{"compound": "MnNi₃", "space_group": "I4/mmm", "method": "r²SCAN", "formation energy [eV per atom]": -0.17}
{"compound": "RhPdSn", "space_group": "Pnma", "method": "r²SCAN", "formation energy [eV per atom]": -0.46}
{"compound": "Tl₂S₃", "space_group": "Cmc2₁", "method": "r2SCAN+rVV10", "formation energy [eV per atom]": -0.25}
{"compound": "α-Li₃AlF₆", "method": "r²SCAN", "formation energy [eV per atom]": -3.47, "observed": "formation enthalpy = -3383.6 kJ/mol (298 K)"}
{"compound": "CoGa₂", "space_group": "I4/mcm", "method": "r2SCAN+rVV10", "formation energy [eV per atom]": -0.12}
{"compound": "MgGa2Se2S2", "space_group": "R-3m", "method": "r2SCAN+rVV10", "formation energy [eV per atom]": -1.04}
{"compound": "CdCl₂", "space_group": "R3̄m", "method": "rev-vdW-DF2", "formation energy [eV per atom]": -1.24, "observed": "formation enthalpy = -391.5 kJ/mol (298 K)"}
{"compound": "Cs2MoCl6", "space_group": "I4/mmm", "method": "r²SCAN", "formation energy [eV per atom]": -1.77, "observed": "Cs2MoCl6 (Fm-3m): formation enthalpy = -1512 kJ/mol (single crystal, 298 K)"}
{"compound": "CrAl₃", "space_group": "I4/mmm", "system": "ISPIN = 1", "method": "r²SCAN", "formation energy [eV per atom]": -0.03, "observed": "CrAl3 (phase not stated): formation enthalpy = -12 kcal/mol (298 K)"}
{"compound": "Cs₃AgF₆", "space_group": "I4/mmm", "method": "r²SCAN", "formation energy [eV per atom]": -2.30}
{"compound": "Li₂CdO₂", "space_group": "P3̄m1", "method": "r²SCAN", "formation energy [eV per atom]": -1.70}
{"compound": "MnHf₈Te₆", "space_group": "Pmmn", "method": "r2SCAN+rVV10", "formation energy [eV per atom]": -0.69}
{"compound": "Hf₃Zn₅", "space_group": "Cmcm", "method": "r²SCAN", "formation energy [eV per atom]": -0.25}
{"compound": "Sn₂Te₃", "space_group": "R3̄m", "method": "vdW-DF3-opt2", "formation energy [eV per atom]": -0.21}
{"compound": "Cu₆NbO₈", "space_group": "I422", "method": "r²SCAN", "formation energy [eV per atom]": -1.12}
{"compound": "Mn2FeGa", "space_group": "Imm2", "method": "r²SCAN", "formation energy [eV per atom]": -0.12}
{"compound": "LiGaH₄", "space_group": "Cmcm", "method": "r²SCAN", "formation energy [eV per atom]": -0.15}
{"compound": "Ca6Co3RuO12", "space_group": "R32", "method": "r2SCAN+U", "formation energy [eV per atom]": -2.37}
{"compound": "K2ZrSi3O9", "space_group": "P63/m", "method": "r2SCAN+rVV10", "formation energy [eV per atom]": -3.10, "observed": "formation enthalpy = -4569.9 kJ/mol (wadeite, 298 K, drop-solution calorimetry)"}
{"compound": "ScHf₄NbSi₄", "space_group": "Pm", "method": "r²SCAN", "formation energy [eV per atom]": -0.81}
{"compound": "Bi₂Ti₄O₁₁", "space_group": "C2/m", "system": "ISPIN = 1", "method": "r2SCAN+rVV10", "formation energy [eV per atom]": -2.81}
{"compound": "Ti₃SnN", "space_group": "P4/mmm", "method": "GGA-PBEsol", "formation energy [eV per atom]": -1.00}
{"compound": "LaCuNb₂O₇", "space_group": "P4/mmm", "method": "r²SCAN", "formation energy [eV per atom]": -2.80}
{"compound": "Ba₃Bi₂O₆", "space_group": "I4/mmm", "method": "r2SCAN+rVV10", "formation energy [eV per atom]": -2.25}
{"compound": "Bi2Te3", "space_group": "C2/m", "method": "rev-vdW-DF2", "formation energy [eV per atom]": -0.16, "observed": "Bi2Te3 (hexagonal, R-3m): formation enthalpy = -78.7 kJ/mol, or -0.163 eV/atom (298 K)"}
{"compound": "SrCaCuGe₃", "space_group": "Fmmm", "method": "r²SCAN", "formation energy [eV per atom]": -0.60}
{"compound": "Mn₅Al₂B₂", "space_group": "Cmce", "method": "r²SCAN", "formation energy [eV per atom]": -0.25}
{"compound": "CdBe₂Se₃", "space_group": "Cc", "method": "r2SCAN+rVV10", "formation energy [eV per atom]": -0.83}
{"compound": "LiAlTe2", "space_group": "I-42d", "method": "r2SCAN+rVV10", "formation energy [eV per atom]": -0.83}
{"compound": "MnCo₃", "space_group": "Pmmn", "method": "r²SCAN", "formation energy [eV per atom]": 0.07}
{"compound": "Y2O2S", "space_group": "I4/mmm", "method": "r²SCAN", "formation energy [eV per atom]": -3.37}
{"compound": "Cu₃SiO₄", "space_group": "Cmme", "method": "r2SCAN+U", "formation energy [eV per atom]": -1.51}